| Crystal | Symmetry | Functional | Specific surface energy [J/m2] |
|---|---|---|---|
| cubic SrTaO3 (111) | - | DFT (r2SCAN) | 1.43 |
| Li2SnO3 (10-1) | #12 | DFT (r2SCAN) | 0.95 |
| YCuI4 (110) | #125 | r²SCAN+D4 | 0.16 |
| Cu2Ga2SeS3 (11-1) | #5 | DFT (r2SCAN) | 0.50 |
| ScMnCo (010) | #74 | DFT (r2SCAN) | 1.83 |
| SnGe3 (103) | #115 | DFT (r2SCAN) | 0.87 |
| NiPd4Cu (0001) | #164 | DFT (r2SCAN) | 1.30 |
| PtCd (210) | #198 | DFT (r2SCAN) | 0.96 |